{"compound": "RuRh₂Pt", "space_group": "P4mm", "method": "r²SCAN", "mean atomic volume [Å^3/atom]": 14.1}